1. Mn6AuGaC2 [P4/mmm, tetragonal], (100) plane strained biaxially by +1%: WC (remark: doubtful: it includes the strain energy of another functional's geometry) energy relative to the unstrained structure 7.449 meV atom⁻¹
2. WMoIrCoCu4 [Amm2, orthorhombic], (001) plane strained biaxially by +1%: PET-OMat-S (machine-learned potential) energy relative to the unstrained structure 2.237 meV atom⁻¹, mean biaxial stress (tension positive) 2.579 GPa
3. tetragonal LiH2N, (110) plane strained biaxially by -3%: PET-MAD-S 1.6 (machine-learned potential) energy relative to the unstrained structure 3.092 meV atom⁻¹, mean biaxial stress (tension positive) -2.208 GPa
4. In3GaO6 [R3, rhombohedral], (0001)-plane biaxial strain: -3%, cell clamped out of plane: DFT-PBEsol (remark: doubtful) energy relative to the unstrained structure 34.21 meV atom⁻¹
5. B20 cobalt monosilicide [P2_13, cubic], (001) plane strained biaxially by -1%: GFN1-xTB (tight binding) energy relative to the unstrained structure 2.534 meV atom⁻¹, mean biaxial stress (tension positive) -3.610 GPa
6. PbZrS3 [Pnma], -1.2% biaxial strain in the (010) plane: PET-OMAD-S (machine-learned potential) energy relative to the unstrained structure 1.385 meV atom⁻¹, mean biaxial stress (tension positive) -0.815 GPa
7. PbTiN2 [P4/nmm], -2.4% biaxial strain in the (100) plane: PET-OMAD-S (machine-learned potential) energy relative to the unstrained structure 9.914 meV atom⁻¹, mean biaxial stress (tension positive) -5.015 GPa
8. In2Ga3P2As3 [Cm, monoclinic], (010) plane strained biaxially by +0.5%: DFT-PBEsol energy relative to the unstrained structure 0.468 meV atom⁻¹, mean biaxial stress (tension positive) 0.696 GPa
9. In5BN4P2 [P3m1, trigonal], (0001) plane strained biaxially by +1%: DFT-PBEsol energy relative to the unstrained structure 2.168 meV atom⁻¹, mean biaxial stress (tension positive) 2.150 GPa
10. GeSi2O6 [C2, monoclinic], (001)-plane biaxial strain: +1%, cell clamped out of plane: rigid-ion Morse (force field) energy relative to the unstrained structure 0.634 meV atom⁻¹, mean biaxial stress (tension positive) 0.729 GPa
11. Ga7P4Sb3 [Cm, monoclinic], (001) plane strained biaxially by +0.75%: DFT-PBE energy relative to the unstrained structure 0.895 meV atom⁻¹, mean biaxial stress (tension positive) 0.864 GPa
12. 4H-silicon carbide, uniaxial strain ε = +0.8% along [1-100]: Vashishta (force field) energy relative to the unstrained structure 0.684 meV atom⁻¹, uniaxial tensile stress (negative in compression) 2.639 GPa
13. SrCu2Sb2 [P4/nmm, tetragonal], (001)-plane biaxial strain: +1%, cell clamped out of plane: PET-OMAD-S (machine-learned potential) energy relative to the unstrained structure 1.912 meV atom⁻¹, mean biaxial stress (tension positive) 1.373 GPa
14. HfZrO4 [Pban], +1% biaxial strain in the (100) plane: DFT-PBE energy relative to the unstrained structure 2.394 meV atom⁻¹, mean biaxial stress (tension positive) 3.517 GPa
15. hcp Ag [P63/mmc], -2% biaxial strain in the (0001) plane: DFT-PBE (remark: doubtful) energy relative to the unstrained structure 7.986 meV atom⁻¹
16. GaAlP2 [P-4m2, tetragonal], (100)-plane biaxial strain: -2.4%, cell clamped out of plane: GFN1-xTB (tight binding) energy relative to the unstrained structure 13.41 meV atom⁻¹, mean biaxial stress (tension positive) -4.383 GPa
17. AuCu3Sn4 [C2/m, monoclinic], (001) plane strained biaxially by +1.6%: CHGNet 0.3.0 (machine-learned potential) energy relative to the unstrained structure 1.353 meV atom⁻¹, mean biaxial stress (tension positive) 0.735 GPa
18. HgGeTe2, 2D slab, under an in-plane biaxial strain of +2.4%: DFT-PBEsol energy relative to the unstrained structure 3.765 meV atom⁻¹, mean normal membrane stress (tension positive) 0.746 N/m
19. MgSiN2 (magnesium silicon nitride) [P3m1, trigonal], (0001) plane strained biaxially by +0.5%: RPBE energy relative to the unstrained structure 0.551 meV atom⁻¹, mean biaxial stress (tension positive) 1.695 GPa
20. Ge3Si5 [Amm2], +4.5% biaxial strain in the (001) plane, other dimensions held: DFT-PBEsol energy relative to the unstrained structure 46.66 meV atom⁻¹, mean biaxial stress (tension positive) 7.278 GPa
21. Ga3AlN4 [P3m1, trigonal], uniaxial strain ε = +1.6% along [0001]: LAK energy relative to the unstrained structure 3.027 meV atom⁻¹, uniaxial tensile stress (negative in compression) 5.473 GPa
22. Ba3Si6N2O12 [P-3, trigonal], uniaxial strain ε = -2% along [1-100]: DFT (r2SCAN) energy relative to the unstrained structure 2.619 meV atom⁻¹, uniaxial tensile stress (negative in compression) -2.808 GPa
23. LiInS2 (lithium thioindate) [Pna2_1, orthorhombic], [100], [010] shear strain component = +2.25%: PBE+D3(BJ) energy relative to the unstrained structure 0.558 meV atom⁻¹, shear stress 0.352 GPa
24. PbZnSe2 [R-3m, rhombohedral], (0001) plane strained biaxially by -3.6%: revPBE+D3(BJ) energy relative to the unstrained structure 18.73 meV atom⁻¹, mean biaxial stress (tension positive) -3.747 GPa
25. ZrTa4W3C8 [R3m, rhombohedral], (0001) plane strained biaxially by -1.6%: DFT-PBEsol (remark: doubtful) energy relative to the unstrained structure 9.542 meV atom⁻¹
26. Bi6TeSe5 [P3m1, trigonal], (0001) plane strained biaxially by -1%: GFN1-xTB (tight binding) energy relative to the unstrained structure 1.176 meV atom⁻¹, mean biaxial stress (tension positive) -0.691 GPa
27. Co5Cu3 [Fmm2], -1.5% biaxial strain in the (010) plane: DFT-PBEsol (remark: doubtful) energy relative to the unstrained structure 6.725 meV atom⁻¹
28. CdHgSeTe [P3m1, trigonal], uniaxial strain ε = -0.5% along [0001]: PET-OMAD-S (machine-learned potential) energy relative to the unstrained structure 0.150 meV atom⁻¹, uniaxial tensile stress (negative in compression) -0.292 GPa
29. TiSn2S2Se4 [P3m1, trigonal], uniaxial strain ε = +1% along [11-20]: PBE+D3(BJ) energy relative to the unstrained structure 0.714 meV atom⁻¹, uniaxial tensile stress (negative in compression) 0.978 GPa
30. InGaO3 [R3c, rhombohedral], (11-20) plane strained biaxially by +1.6%: PET-MAD-S 1.6 (machine-learned potential) energy relative to the unstrained structure 5.167 meV atom⁻¹, mean biaxial stress (tension positive) 4.524 GPa
31. HfZrCl8 [P2, monoclinic], (001) plane strained biaxially by +1.5%: PBE+D3(BJ) energy relative to the unstrained structure 0.815 meV atom⁻¹, mean biaxial stress (tension positive) 0.462 GPa
32. L11 PtPd [R-3m, rhombohedral], (0001) plane strained biaxially by -2%: EAM (force field) energy relative to the unstrained structure 14.48 meV atom⁻¹, mean biaxial stress (tension positive) -8.012 GPa